Computed values

With r²SCAN, we obtain for monoclinic Ag3Cu3Ba4 (P2_1/m) (2/2 superlattice) an average bond length from Cu to its 3 closest atoms of 2.868 Å and an average bond length from Ag to its 3 closest atoms of 2.954 Å.